DFT results

α-cristobalite SiO2(101) with 4.9 single silanols per nm², band of the antisymmetric Si-O stretch of O bonded to C and Si (mixed with the O-C stretch of CH3 bonded to O; 2 modes per cell) at the reacting site after the step O-H* + Si(nPr)(OMe)3 → O-Si(OMe)3* + C3H8, 1.6 nm² cell; r²SCAN+rVV10 (remark: the product may have lower forms); average bond length for the stretching mode 1.623 Å; longitudinal interatomic force constant (Cartesian IFC) of the bond 26.0 eV/Å²; assigned motion's contribution to the vibrational band 50 %
Si0.5Ge0.5(100), with OH on each dimer's Si and H on its Ge, on alternate sides of the row, band of the Si-O stretch of OH bonded to Si (mixed with the bend of OH bonded to Si; motion of the slab's own bonds; the lower in wavenumber of 2 such; 3 modes per cell) at the reacting site before the step O-H* + MoO2Cl2 → O-MoO2Cl* + HCl, 1.2 nm² cell; r²SCAN+rVV10 (remark: one random arrangement of the alloy); average bond length for the stretching mode 1.660 Å; longitudinal interatomic force constant (Cartesian IFC) of the bond 24.3 eV/Å²; assigned motion's contribution to the vibrational band 56 %
silicon (111) surface terminated with one OH group per outermost atom, band of the O-H stretch of OH bonded to Si (3 modes per cell) at the reacting site after the step O-H* + SiMe3(NMe2) → O-SiMe3* + HNMe2, supercell cross-section 1.2 nm²; GGA-PBEsol (remark: an idealized termination; the product may have lower forms); average bond length for the stretching mode 0.977 Å
a-HfO₂ with 6.7 surface OH sites per nm², band of the antisymmetric Hf-O stretch of OH bonded to two Hf (mixed with the bend of OH bonded to two Hf; symmetric Hf-O stretch of OH bonded to two Hf; 2 modes per cell) at the reacting site after the step O-H* + O-HfCl3* → (O)2HfCl2* + HCl (earlier: HfCl4 binds at O-H and loses Cl as HCl), supercell cross-section 1.2 nm²; GGA-PBEsol (remark: one small patch, and a learned potential made the glass; the product may have lower forms); average bond length for the stretching mode 2.117 Å
β-Si3N4(0001) with 6.0 NH2 and 6.0 NH per nm², band of the Si-N stretch of NH bonded to Hf and Si (one mode per cell) at the reacting site after the step N-Hf(NH2)(NEtMe)2* + NH3 → N-Hf(NH2)2(NEtMe)* + HNEtMe (earlier: Hf(NEtMe)4 binds at N-H and loses NEtMe as HNEtMe, then NH3 replaces the grafted group's NEtMe with NH2, releasing HNEtMe), 1.5 nm² cell; GGA-PBEsol (remark: the product may have lower forms); average bond length for the stretching mode 1.714 Å
clean Ir(111) surface, band of the Ir-C stretch of CH3 bonded to Ir (one mode per cell) at the reacting site before the step Me* → CH2* + H* (earlier: Me is adsorbed alone), supercell cross-section 1.0 nm²; rev-vdW-DF2; average bond length for the stretching mode 2.127 Å
a-InGaZnO₄ with 6.9 surface OH sites per nm², band of the O-H stretch of hydrogen-bonded OH bonded to Ga and In (one mode per cell) at the reacting site after the step O-H* + O-AlCl2* → (O)2AlCl* + HCl (earlier: AlCl3 monomer binds at O-H and loses Cl as HCl), supercell cross-section 1.2 nm²; r²SCAN+rVV10 (remark: one small patch, and a learned potential made the glass; other bonds also changed, which the equation doesn't show; the product may have lower forms); average bond length for the stretching mode 1.004 Å; longitudinal interatomic force constant (Cartesian IFC) of the bond 31.2 eV/Å²; dHB(H···O) 1.57 Å
hydroxylated α-Al₂O₃(0001) (15.3 bridging OH/nm²), band of the symmetric C-H stretch of CH3 bonded to Si (3 modes per cell) at the reacting site before the step O-SiMe3* + ZnEt2 → O-ZnEt* + SiMe3Et (earlier: SiMe3(NMe2) binds at O-H and loses NMe2 as HNMe2), supercell cross-section 1.4 nm²; r²SCAN+rVV10; average bond length for the stretching mode 1.095 Å; longitudinal interatomic force constant (Cartesian IFC) of the bond 29.8 eV/Å²